Computed values

At the RPBE ΔSCF on r2SCAN+rVV10 geometries level, a surface Ni atom (bonded to 4 Si, and to C of the adsorbate; 0.1 Å above the adsorbate-free surface's top heavy atom) beside reacted hexafluorobutadiene (split into C4F5 (on Ni and Si) and F (on Si)) on clean (010)-oriented NiSi surface (Pnma convention, b shorter than a and c) (areal coverage of 0.89 per square nanometer) (remark: its lab check passed, but had no case like this; the thin slab distorts; the surface is metastable, as it has a lower form; its calibration, in a metal, may not carry over; other products may be lower) shows a core-level Ni 2p3/2 binding energy (from the Fermi level, calibrated to one measured line) of 853.22 eV.